1. FePt3 in I4/mmm, tetragonal, (100) surface plane, 7.7 Å thin film: LDA net magnetization 1.0 μ_B/atom
2. K5H3F2 in C2/m, monoclinic, (010) surface plane, 7.7 Å thin film: r2SCAN calculated minimum direct band gap 3.195 eV
3. FeAu3Al2 in P4/mmm: PBEsol a-axis lattice constant 3.115 Å, cell length c 9.485 Å, theoretical density 12.64 g/cm3, nearest-neighbor distance averaged over all atoms 2.687 Å, average bond length from Au to its 8 closest atoms 2.712 Å
4. CsUAgSe3 in Cmcm, (110) surface, 4.0 Å film: HSE06 net magnetization 0.3 μ_B/atom
5. SrZnOTe in Cmc2_1, orthorhombic, (100) surface plane, 4.2 Å thin film: PBEsol calculated minimum direct band gap 2.348 eV
6. Ni8PtSi3 in P-1, middle pair: r²SCAN+SOC density of states within about 0.4 eV of the Fermi energy 0.679 states/eV per atom
7. Ag3Cu in R-3m, rhombohedral: r²SCAN+D3(BJ)-ATM atomic volume 16 Å3/atom
8. NbNiSi in Pnma, orthorhombic: SG4 density of states within about 0.4 eV of the Fermi energy 0.619 states/eV per atom
9. ordered GaP0.25As0.5Sb0.25 in I-4, tetragonal: optB88-vdW atomic volume 25 Å3/atom
10. open-framework Si (Si24) in Cmcm, Re substituting for Si (site 2 of 3), 1 in 36: r²SCAN+rVV10 substitution energy 3.3 eV
11. Mn3Ga4 in R-3m, rhombohedral, (0001) surface plane, 13.0 Å thin film: HSE06 calculated bandgap energy 0.0 eV
12. ordered Hf0.125Ti1.875ZnN in P3m1, trigonal: r2SCAN density of states within about 0.4 eV of the Fermi energy 0.483 states/eV per atom
13. RhCu3Al6 in P3m1, trigonal, Ga replacing Al (site 1 of 6), 1 of 18 replaced: r²SCAN+SOC density of states within about 0.4 eV of the Fermi energy 0.179 states/eV per atom
14. Mg2GeO4 in Fd-3m, cubic, Pb replacing Mg, 1 of 16 replaced: PBEsol substitution energy 6.0 eV
15. ordered AlP0.5As0.5 in Pca2_1, orthorhombic, (100) surface plane, 10.2 Å thin film: LDA conduction band minimum below the vacuum level 4.4 eV
16. ordered In0.25Ga0.5Al0.25As in P-42m, tetragonal, Mg replacing In, 1 of 4 replaced: r2SCAN (remark: doubtful) substitution energy 0.2 eV